Calculated properties

[r2SCAN+rVV10] alpha-zirconium diiodide: effective mass of holes at 13° to the a-axis = 0.75 m_0, mh at 13° to the (001) plane normal = 0.89 m_0, effective mass of holes in the b direction = 1.1 m_0
[r2SCAN+rVV10] La3ZnGaSe7 (P63): mh* (ab plane) = 1.7 m_0, hole effective mass along [001] = 0.35 m_0
[r²SCAN] orthorhombic CaB₂C₆ (Fmm2): hole effective mass along [001] = 0.17 m_0, hole effective mass along the a axis = 0.18 m_0, effective mass of holes in the b direction = 32 m_0
[r2SCAN+rVV10] orthorhombic MgCdTeSe (I2₁2₁2₁): effective mass of holes in the b direction = 0.61 m_0, hole effective mass along the a axis = 0.64 m_0, hole effective mass along [001] = 1.1 m_0
[r²SCAN] monoclinic InTaO₃ (C2/m): effective mass of holes in the b direction = 1.2 m_0, hole effective mass at 2° from the normal to the bc plane = 2.7 m_0, hole effective mass at 2° from the c axis = 7.6 m_0
[r²SCAN] triclinic CdZn₂(BO₃)₂ (P1): hole effective mass mh* at 21° to the [11̄1̄] axis = 1.1 m_0, hole effective mass mh* at 5° to the [011̄] axis = 2.8 m_0, hole effective mass mh* at 6° to the [111] axis = 6.7 m_0
[r2SCAN+U] orthorhombic NaMoH₂F₈ (Cccm): hole effective mass along the a axis = 36 m_0
[r2SCAN+rVV10] triclinic C₁₅H₁₂N₄O (P1̄): hole effective mass at 17° from the b axis = 5.5 m_0, effective mass of holes at 9° to the a-axis = 9.8 m_0, mh at 5° to the (001) plane normal = 25 m_0
[r2SCAN+rVV10] orthorhombic CuN₄S₄Cl₂ (Pnma): hole effective mass along the a axis = 16 m_0, effective mass of holes in the b direction = 27 m_0
[r²SCAN] monoclinic CsH₅P₂O₆ (C2/c): hole effective mass at 3° from the c axis = 3.2 m_0, hole effective mass at 3° from the normal to the bc plane = 18 m_0
[r2SCAN+rVV10] orthorhombic magnesium chloride diammoniate (Imma): effective mass of holes in the b direction = 0.72 m_0, hole effective mass along [001] = 2.4 m_0, hole effective mass along the a axis = 3.0 m_0
[r2SCAN+U] V3O2F5 (Immm): effective mass of holes in the b direction = 2.7 m_0, hole effective mass along the a axis = 20 m_0
[r2SCAN+rVV10] C7H5FO3 (P21/c): hole effective mass at 4° from the normal to the bc plane = 3.6 m_0, effective mass of holes in the b direction = 12 m_0, hole effective mass at 4° from the c axis = 38 m_0
[r²SCAN] monoclinic BiAu₃O₆ (C2/m): hole effective mass mh* at 8° to the [101] axis = 0.80 m_0, effective mass of holes in the b direction = 1.3 m_0, hole effective mass at 26° from the c axis = 7.2 m_0
[r²SCAN] monoclinic Mg₅P₈ (C2/m): effective mass of holes in the b direction = 0.40 m_0, hole effective mass at 4° from the normal to the bc plane = 0.47 m_0, hole effective mass at 4° from the c axis = 2.0 m_0
[r2SCAN+rVV10] C4H14N12O2 (P21/c): hole effective mass along the a axis = 3.0 m_0, effective mass of holes in the b direction = 16 m_0